First-principles data

crystal  theory  remark  thermochemical threshold Eth(0 K) [eV]
gas-phase dissociative ionization e⁻ + Mg(EtCp)F → Mg(EtCp) + F⁺ + 2 e⁻  PBE0-D3(BJ)//ωB97X-D3(BJ)  not checked against measurements  23.30